Calculated properties

Crystal & Symmetry & Method & Remark & ΔE$_f$ [eV/atom] & experiment \\
\hline
AlInN$_2$ & P3m1 & PBE & doubtful: it includes the strain energy of another functional's geometry & -0.50 & - \\
S$_2$Se$_2$TeZn$_5$ & R3m & PBE & - & -0.65 & - \\
Al$_2$As$_2$InP & Cm & PBEsol & - & -0.38 & - \\
In5P3As2 & R3m & PBEsol & - & -0.19 & - \\
InSbTe3 & C2/m & LDA & doubtful: it includes the strain energy of another functional's geometry & -0.12 & - \\
SnCdSSe & R3m & rSCAN & doubtful: it includes the strain energy of another functional's geometry & -0.52 & - \\
AlLa$_2$LuO$_6$ & P$\bar{6}$m2 & r2SCAN & - & -3.59 & - \\
AgGaTe$_2$ & Aem2 & PBEsol & - & -0.20 & AgGaTe2 (I-42d): formation enthalpy -140.2 kJ/mol \\
ZrPd4Te5Se5 & P3m1 & PET-OMat-S (machine-learned potential) & doubtful: it includes the strain energy of another functional's geometry & -0.41 & - \\
FeNi$_6$Pt & Pmm2 & PET-OMat-S (machine-learned potential) & - & -0.05 & - \\
Ga2SeTe2 & R-3m & LDA & - & -0.24 & - \\
Ba$_2$NbO$_6$Pb & P4/mmm & vdW-DF-C09 & - & -2.72 & - \\